Simulation summary

According to LAK on r2SCAN geometries, an In atom (neighbours O at 2.13, 2.13, 2.17, 2.20, 2.25 and 2.35 Å; nearest metal Zn at 3.11 Å; 5.24 Å from the defect) at an O vacancy holding one H (charge 0; as H on metal; the missing O was bonded to 3 Zn; nearest metals Zn at 1.6 Å, Zn at 1.7 Å, Zn at 2.8 Å, Zn at 3.1 Å and In at 3.2 Å) in amorphous In-Zn oxide (In:Zn = 1:2) (remark: not checked against measurements; a learned potential made the glass; the isotropic part lacks core polarization; this form is never the stable one in HSE06) has an isotropic ¹¹⁵In hyperfine coupling of 21.1 MHz, a principal ¹¹⁵In hyperfine value (smallest in size) of 20.4 MHz, a principal ¹¹⁵In hyperfine value (middle in size) of 20.4 MHz and a principal ¹¹⁵In hyperfine value (largest in size) of 22.4 MHz.
At the r²SCAN level, an In atom (neighbours O at 2.08, 2.12, 2.21 and 2.23 Å; nearest metal Zn at 2.84 Å; 1.8 Å from the defect) with the most spin in its sphere at an O vacancy (charge +1; the missing O was bonded to 3 In and 1 Zn; nearest metals In at 1.8 Å, Zn at 1.9 Å, In at 2.5 Å, In at 2.6 Å and Ga at 3.5 Å) in amorphous InGaZnO4 (a-InGaZnO4) (remark: not checked against measurements; a learned potential made the glass; this method's Ga and In couplings were 30 to 70% too small in two measured radicals; the isotropic part lacks core polarization; this form is never the stable one in HSE06) shows an isotropic ¹¹⁵In hyperfine coupling of 2962 MHz, a principal ¹¹⁵In hyperfine value (smallest in size) of 2864 MHz, a principal ¹¹⁵In hyperfine value (middle in size) of 2867 MHz and a principal ¹¹⁵In hyperfine value (largest in size) of 3155 MHz.
At the LAK on r2SCAN geometries level, an In atom (neighbours O at 2.16, 2.16, 2.20, 2.23, 2.27 and 2.27 Å; nearest metal In at 3.12 Å; 5.22 Å from the defect) at an O vacancy (charge +1; the missing O was bonded to 4 In; nearest metals In at 2.1 Å, In at 2.1 Å, In at 2.4 Å, In at 2.4 Å and Ga at 3.8 Å) in amorphous In-Ga-O with In:Ga = 2:1 (remark: not checked against measurements; a learned potential made the glass; it may ionize in a larger cell; the isotropic part lacks core polarization) shows an isotropic ¹¹⁵In hyperfine coupling of 49.5 MHz, a principal ¹¹⁵In hyperfine value (smallest in size) of 48.0 MHz, a principal ¹¹⁵In hyperfine value (middle in size) of 48.3 MHz and a principal ¹¹⁵In hyperfine value (largest in size) of 52.2 MHz.
At the HSE06 on r2SCAN geometries level, an In atom (neighbours O at 2.09, 2.13, 2.17, 2.18, 2.21 and 2.55 Å; nearest metal In at 3.13 Å; 5.32 Å from the defect) at an O vacancy (charge +1; the missing O was bonded to 4 In; nearest metals In at 2.1 Å, In at 2.2 Å, In at 2.5 Å, In at 2.6 Å and In at 3.6 Å) in amorphous In-Ga-Zn oxide (In:Ga:Zn = 3:1:1) (remark: not checked against measurements; a learned potential made the glass; the structure isn't a minimum in HSE06; this method's Ga and In couplings were 30 to 70% too small in two measured radicals; the isotropic part lacks core polarization; this form is never the stable one in HSE06) shows an isotropic ¹¹⁵In hyperfine coupling of 52.7 MHz, a principal ¹¹⁵In hyperfine value (smallest in size) of 51.1 MHz, a principal ¹¹⁵In hyperfine value (middle in size) of 51.3 MHz and a principal ¹¹⁵In hyperfine value (largest in size) of 55.6 MHz.
According to LAK on r2SCAN geometries, an In atom (neighbours O at 2.08, 2.09, 2.14 and 2.31 Å; H at 2.07 Å; nearest metal Ga at 2.95 Å; 1.93 Å from the defect) at an O vacancy holding one H (charge 0; as H on metal; the missing O was bonded to 1 In and 2 Ga; nearest metals Ga at 1.9 Å, In at 1.9 Å, Ga at 2.1 Å, Ga at 3.1 Å and Ga at 3.6 Å) in amorphous In-Ga-Zn-O (In:Ga:Zn = 2:3:1) (remark: not checked against measurements; a learned potential made the glass; the isotropic part lacks core polarization; this form is never the stable one in HSE06) has an isotropic ¹¹⁵In hyperfine coupling of 1193 MHz, a principal ¹¹⁵In hyperfine value (smallest in size) of 1152 MHz, a principal ¹¹⁵In hyperfine value (middle in size) of 1158 MHz and a principal ¹¹⁵In hyperfine value (largest in size) of 1269 MHz.
At the LAK on r2SCAN geometries level, an In atom (neighbours O at 2.07, 2.09, 2.20, 2.23, 2.26 and 2.30 Å; nearest metal In at 3.17 Å; 2.73 Å from the defect) at interstitial H (charge 0; as H on metal; nearest metals Zn at 1.7 Å, In at 2.5 Å, Ga at 2.6 Å, In at 2.7 Å and In at 2.7 Å) in amorphous In-Ga-Zn-O (In:Ga:Zn = 2:1:1) (remark: a learned potential made the glass; the isotropic part lacks core polarization; this form is never the stable one in HSE06) shows an isotropic ¹¹⁵In hyperfine coupling of -48.2 MHz, a principal ¹¹⁵In hyperfine value (smallest in size) of -46.8 MHz, a principal ¹¹⁵In hyperfine value (middle in size) of -48.1 MHz and a principal ¹¹⁵In hyperfine value (largest in size) of -49.8 MHz.
At the r²SCAN level, an In atom (neighbours O at 2.03, 2.04, 2.14, 2.26 and 2.33 Å; nearest metal Zn at 2.93 Å; 2.46 Å from the defect) at an O vacancy holding one H (charge 0; as H on metal; the missing O was bonded to 3 In and 1 Zn; nearest metals Zn at 1.9 Å, In at 2.5 Å, Zn at 2.6 Å, In at 2.6 Å and In at 2.8 Å) in amorphous In-Ga-Zn-O (In:Ga:Zn = 5:1:6) (remark: not checked against measurements; a learned potential made the glass; the structure isn't a minimum in HSE06; it may ionize in a larger cell; this method's Ga and In couplings were 30 to 70% too small in two measured radicals; the isotropic part lacks core polarization; this form is never the stable one in HSE06) shows an isotropic ¹¹⁵In hyperfine coupling of 229 MHz, a principal ¹¹⁵In hyperfine value (smallest in size) of 225 MHz, a principal ¹¹⁵In hyperfine value (middle in size) of 226 MHz and a principal ¹¹⁵In hyperfine value (largest in size) of 236 MHz.
According to HSE06 on r2SCAN geometries, an In atom (neighbours O at 2.10, 2.14, 2.16, 2.20 and 2.21 Å; nearest metal Zn at 2.92 Å; 6.45 Å from the defect) at an O vacancy holding two H (charge +1; as two H on metals; the missing O was bonded to 2 In and 2 Zn; nearest metals Zn at 2.1 Å, In at 2.3 Å, In at 2.5 Å, In at 3.0 Å and Zn at 3.3 Å) in amorphous In-Zn-O with In:Zn = 2:1 (remark: a learned potential made the glass; the structure isn't a minimum in HSE06; this method's Ga and In couplings were 30 to 70% too small in two measured radicals; the isotropic part lacks core polarization; this form is never the stable one in HSE06) has an isotropic ¹¹⁵In hyperfine coupling of -23.7 MHz, a principal ¹¹⁵In hyperfine value (smallest in size) of -23.2 MHz, a principal ¹¹⁵In hyperfine value (middle in size) of -23.7 MHz and a principal ¹¹⁵In hyperfine value (largest in size) of -24.1 MHz.
At the HSE06 on r2SCAN geometries level, an In atom (neighbours O at 2.11, 2.13, 2.14, 2.15 and 2.16 Å; nearest metal Zn at 3.03 Å; 3.25 Å from the defect) at an O vacancy (charge +1; the missing O was bonded to 1 In, 1 Ga and 1 Zn; nearest metals Ga at 1.7 Å, In at 2.0 Å, Zn at 2.3 Å, In at 3.2 Å and Zn at 3.4 Å) in amorphous In-Ga-Zn-O (In:Ga:Zn = 4:2:3) (remark: not checked against measurements; a learned potential made the glass; this method's Ga and In couplings were 30 to 70% too small in two measured radicals; the isotropic part lacks core polarization; this form is never the stable one in HSE06) shows an isotropic ¹¹⁵In hyperfine coupling of -25.1 MHz, a principal ¹¹⁵In hyperfine value (smallest in size) of -24.1 MHz, a principal ¹¹⁵In hyperfine value (middle in size) of -24.7 MHz and a principal ¹¹⁵In hyperfine value (largest in size) of -26.5 MHz.
According to LAK on r2SCAN geometries, an In atom (neighbours O at 2.03, 2.13, 2.22, 2.23, 2.28 and 2.31 Å; nearest metal Zn at 3.14 Å; 4.95 Å from the defect) at an O vacancy holding one H (charge 0; as H on metal; the missing O was bonded to 3 In and 1 Zn; nearest metals Zn at 1.9 Å, In at 2.2 Å, In at 2.8 Å, In at 3.4 Å and Zn at 3.8 Å) in amorphous In-Ga-Zn-O (In:Ga:Zn = 1:1:2) (remark: not checked against measurements; a learned potential made the glass; the isotropic part lacks core polarization; this form is never the stable one in HSE06) has an isotropic ¹¹⁵In hyperfine coupling of 35.6 MHz, a principal ¹¹⁵In hyperfine value (smallest in size) of 33.9 MHz, a principal ¹¹⁵In hyperfine value (middle in size) of 34.1 MHz and a principal ¹¹⁵In hyperfine value (largest in size) of 38.8 MHz.
According to LAK on r2SCAN geometries, an In atom (neighbours O at 2.03, 2.06, 2.10, 2.21 and 2.30 Å; nearest metal Ga at 3.13 Å; 2.44 Å from the defect) at an O vacancy (charge +1; the missing O was bonded to 3 In; nearest metals In at 2.1 Å, In at 2.4 Å, In at 3.2 Å, In at 3.3 Å and Ga at 3.5 Å) in amorphous In-Ga-Zn oxide (In:Ga:Zn = 3:2:1) (remark: not checked against measurements; a learned potential made the glass; it may ionize in a larger cell; the isotropic part lacks core polarization; this form is never the stable one in HSE06) has an isotropic ¹¹⁵In hyperfine coupling of 494 MHz, a principal ¹¹⁵In hyperfine value (smallest in size) of 481 MHz, a principal ¹¹⁵In hyperfine value (middle in size) of 482 MHz and a principal ¹¹⁵In hyperfine value (largest in size) of 518 MHz.
At the r²SCAN level, an In atom (neighbours O at 2.07, 2.09, 2.09, 2.17 and 2.42 Å; nearest metal Zn at 2.88 Å; 4.97 Å from the defect) at an O vacancy (charge +1; the missing O was bonded to 1 In and 3 Zn; nearest metals In at 1.8 Å, Zn at 1.9 Å, Zn at 2.2 Å, Zn at 2.6 Å and Zn at 3.3 Å) in amorphous In-Zn-O with In:Zn = 1:1 (remark: not checked against measurements; a learned potential made the glass; it may ionize in a larger cell; this method's Ga and In couplings were 30 to 70% too small in two measured radicals; the isotropic part lacks core polarization; this form is never the stable one in HSE06) shows an isotropic ¹¹⁵In hyperfine coupling of 79.9 MHz, a principal ¹¹⁵In hyperfine value (smallest in size) of 77.9 MHz, a principal ¹¹⁵In hyperfine value (middle in size) of 78.2 MHz and a principal ¹¹⁵In hyperfine value (largest in size) of 83.6 MHz.
According to LAK on r2SCAN geometries, an In atom (neighbours O at 2.09, 2.11, 2.24, 2.34 and 2.49 Å; nearest metal Zn at 2.94 Å; 1.93 Å from the defect) with the most spin in its sphere at an O vacancy (charge +1; the missing O was bonded to 1 In, 1 Ga and 1 Zn; nearest metals In at 1.9 Å, Zn at 2.2 Å, Ga at 2.8 Å, Zn at 3.1 Å and Zn at 3.3 Å) in amorphous In-Ga-Zn-O (In:Ga:Zn = 1:1:4) (remark: not checked against measurements; a learned potential made the glass; it may ionize in a larger cell; the isotropic part lacks core polarization; this form is never the stable one in HSE06) has an isotropic ¹¹⁵In hyperfine coupling of 4014 MHz, a principal ¹¹⁵In hyperfine value (smallest in size) of 3949 MHz, a principal ¹¹⁵In hyperfine value (middle in size) of 3952 MHz and a principal ¹¹⁵In hyperfine value (largest in size) of 4142 MHz.
According to r²SCAN, an In atom (neighbours O at 2.07, 2.10, 2.15, 2.21 and 2.21 Å; nearest metal Ga at 3.15 Å; 2.45 Å from the defect) at an O vacancy (charge +1; the missing O was bonded to 3 In and 1 Ga; nearest metals Ga at 2.1 Å, In at 2.1 Å, In at 2.3 Å, In at 2.5 Å and Ga at 3.3 Å) in amorphous In-Ga-O with In:Ga = 1:1 (remark: not checked against measurements; a learned potential made the glass; this method's Ga and In couplings were 30 to 70% too small in two measured radicals; the isotropic part lacks core polarization; this form is never the stable one in HSE06) has an isotropic ¹¹⁵In hyperfine coupling of 210 MHz, a principal ¹¹⁵In hyperfine value (smallest in size) of 204 MHz, a principal ¹¹⁵In hyperfine value (middle in size) of 206 MHz and a principal ¹¹⁵In hyperfine value (largest in size) of 220 MHz.
According to HSE06 on r2SCAN geometries, an In atom (neighbours O at 2.10, 2.13, 2.16, 2.17 and 2.37 Å; nearest metal Zn at 3.14 Å; 4.16 Å from the defect) at an O vacancy (charge +1; the missing O was bonded to 3 In and 1 Zn; nearest metals Zn at 1.8 Å, In at 2.1 Å, In at 2.2 Å, In at 2.8 Å and Zn at 3.0 Å) in amorphous In-Ga-Zn oxide (In:Ga:Zn = 5:1:3) (remark: not checked against measurements; a learned potential made the glass; it may ionize in a larger cell; this method's Ga and In couplings were 30 to 70% too small in two measured radicals; the isotropic part lacks core polarization; this form is never the stable one in HSE06) has an isotropic ¹¹⁵In hyperfine coupling of 162 MHz, a principal ¹¹⁵In hyperfine value (smallest in size) of 161 MHz, a principal ¹¹⁵In hyperfine value (middle in size) of 161 MHz and a principal ¹¹⁵In hyperfine value (largest in size) of 165 MHz.
According to LAK on r2SCAN geometries, an In atom (neighbours O at 2.11, 2.13, 2.17, 2.17, 2.23 and 2.36 Å; nearest metal Zn at 2.92 Å; 5.3 Å from the defect) at an O vacancy (charge +1; the missing O was bonded to 2 In and 1 Ga; nearest metals Ga at 1.9 Å, In at 2.2 Å, In at 2.3 Å, Zn at 2.9 Å and In at 3.7 Å) in amorphous In-Ga-Zn-O (In:Ga:Zn = 1:2:1) (remark: not checked against measurements; a learned potential made the glass; the isotropic part lacks core polarization; this form is never the stable one in HSE06) has an isotropic ¹¹⁵In hyperfine coupling of 51.9 MHz, a principal ¹¹⁵In hyperfine value (smallest in size) of 49.2 MHz, a principal ¹¹⁵In hyperfine value (middle in size) of 49.6 MHz and a principal ¹¹⁵In hyperfine value (largest in size) of 56.9 MHz.
According to r²SCAN, an In atom (neighbours O at 2.01, 2.03, 2.05, 2.27 and 2.31 Å; nearest metal Ga at 3.00 Å; 5.1 Å from the defect) at an O vacancy (charge +1; the missing O was bonded to 3 Ga; nearest metals Ga at 1.8 Å, Ga at 2.0 Å, Ga at 2.2 Å, In at 3.3 Å and Ga at 3.4 Å) in amorphous In-Ga-O with In:Ga = 1:2 (remark: not checked against measurements; a learned potential made the glass; this method's Ga and In couplings were 30 to 70% too small in two measured radicals; the isotropic part lacks core polarization; this form is never the stable one in HSE06) has an isotropic ¹¹⁵In hyperfine coupling of 50.3 MHz, a principal ¹¹⁵In hyperfine value (smallest in size) of 47.9 MHz, a principal ¹¹⁵In hyperfine value (middle in size) of 48.3 MHz and a principal ¹¹⁵In hyperfine value (largest in size) of 54.7 MHz.
According to r²SCAN, an In atom (neighbours O at 2.05, 2.07, 2.11 and 2.12 Å; nearest metal Zn at 2.95 Å; 2.16 Å from the defect) at an O vacancy (charge +1; the missing O was bonded to 3 In; nearest metals In at 2.1 Å, In at 2.2 Å, In at 2.6 Å, In at 3.3 Å and Zn at 3.5 Å) in amorphous In-Ga-Zn-O (In:Ga:Zn = 2:1:2) (remark: not checked against measurements; a learned potential made the glass; this method's Ga and In couplings were 30 to 70% too small in two measured radicals; the isotropic part lacks core polarization; this form is never the stable one in HSE06) has an isotropic ¹¹⁵In hyperfine coupling of 439 MHz, a principal ¹¹⁵In hyperfine value (smallest in size) of 423 MHz, a principal ¹¹⁵In hyperfine value (middle in size) of 424 MHz and a principal ¹¹⁵In hyperfine value (largest in size) of 471 MHz.
According to r²SCAN, an In atom (neighbours O at 2.11, 2.14, 2.15, 2.27 and 2.53 Å; H at 1.87 Å; nearest metal Zn at 2.95 Å; 1.87 Å from the defect) at an O vacancy holding one H (charge 0; as H on metal; the missing O was bonded to 2 In, 1 Ga and 1 Zn; nearest metals Zn at 1.9 Å, Ga at 2.0 Å, In at 2.1 Å, In at 2.2 Å and Ga at 3.7 Å) in amorphous In-Ga-Zn-O (In:Ga:Zn = 3:1:2) (remark: not checked against measurements; a learned potential made the glass; it may ionize in a larger cell; this method's Ga and In couplings were 30 to 70% too small in two measured radicals; the isotropic part lacks core polarization; this form is never the stable one in HSE06) has an isotropic ¹¹⁵In hyperfine coupling of 288 MHz, a principal ¹¹⁵In hyperfine value (smallest in size) of 276 MHz, a principal ¹¹⁵In hyperfine value (middle in size) of 277 MHz and a principal ¹¹⁵In hyperfine value (largest in size) of 312 MHz.